Computed values

When tetragonal CdZnSn$_2$Sb$_4$ (space group I$\bar{4}$) (ε_[100] = -1%, uniaxial) is calculated with MACE-MPA-0 (machine-learned potential), the energy relative to the unstrained cell is 0.226 meV/atom and the uniaxial stress, positive in tension is -0.208 GPa.
We ran HSE06@PBE on rhombohedral In$_2$GaAlO$_6$ (space group R3) (ε_[11$\bar{2}$0] = -3%, uniaxial) and found that its computed smallest direct gap is 3.817 eV.